Simulation summary

Crystal & Symmetry & Theory & Sc-3d N(E$_{F}$) per eV per Sc atom & Cr-3d N(E$_{F}$) per eV per Cr atom & In-5s N(E$_{F}$) per eV per In atom & In-5p N(E$_{F}$) per eV per In atom & C-2p N(E$_{F}$) per eV per C atom \\
\hline
Sc2Cr4In3C3 & C2/c & DFT-r2SCAN & 0.21 & 0.47 & 0.041 & 0.19 & 0.098 \\